{"compound": "reaction Ta(CH3NCH2)(N(CH3)2)4* → Ta(N(CH3)2)4* + CH3NCH2* on Al-terminated Al3Ta(110)", "method": "rev-vdW-DF2", "Ta–C distance in the transition state, breaking bond [Å]": 2.59, "imaginary frequency of the transition state (magnitude, rigid slab) [cm-1]": 82, "net Bader charge on the adsorbate in the activated complex [e]": -0.86, "ZPE(TS) − ZPE(reactant state) [eV]": -0.05}